First-principles data

Task: estimate the r2SCAN+rVV10 result for Ba4 O10 Zr3 (space group No. 139).
Answer: volume per atom 15.6 Å^3/atom

Q: What does PBEsol give for Ag2 Sr1 Y1 (space group No. 225)?
A: The volume per atom is 25.1 Å^3/atom.

Q: What does r2SCAN+SOC give for Cs1 F3 Li2 (space group No. 139)?
A: The volume per atom is 13.4 Å^3/atom.

Task: estimate the r2SCAN result for Al3 Sc1 (space group No. 166).
Answer: volume per atom 17.0 Å^3/atom

Q: What does rVV10 give for Mo1 O2 Sn1 (space group No. 12)?
A: The volume per atom is 15.1 Å^3/atom.

Q: What does PET-OMat-S (machine-learned potential) give for Ca1 Ge2 Se4 Sr1 (space group No. 10) ((001)-plane biaxial strain: +1.2%)?
A: The volume per atom is 26.5 Å^3/atom.

Q: What does PET-OMat-S (machine-learned potential) give for Pt3 Si2 (space group No. 63)?
A: The volume per atom is 15.2 Å^3/atom.

Task: estimate the r2SCAN result for Au5 Ba2 S6 Y1 (space group No. 12).
Answer: volume per atom 23.6 Å^3/atom